The reaction O-SiH2(NHtBu)* + HCOOH → O-SiH2(O2CH)* + tBuNH2 (co-reactant's ligand exchange; following O-H* + SiH2(NHtBu)2 → O-SiH2(NHtBu)* + tBuNH2; the grafted Si is bonded to one O of the surface) on α-cristobalite SiO2(101) with 4.9 single silanols per nm² (1.63 nm² cell) was studied in HSE06-D3(BJ)//r2SCAN+rVV10 (remark: the saddle covers only a later part of the step), where its theoretical band gap of the thin slab at the transition state (surface states included) equals 6.43 eV.